| Compound | System | Functional | Remark | Segregation energy from substitutional solution in the NiAl bulk (negative when the solute is bound) [eV] |
|---|---|---|---|---|
| S substituting for Al at the Σ3 (111)[1-10] symmetric tilt grain boundary in NiAl with the CsCl structure | replacing the least crowded aluminum atom, one solute atom for every 0.57 nm² | DFT (r2SCAN) | not checked against measurements | -0.61 |